First-principles data

ordered TaGe0.25Si1.75 (space group P4mm) was studied in MACE-MPA-0 (machine-learned potential), where its lowest zone-center optical phonon frequency (negative if imaginary) equals 97.00 cm-1.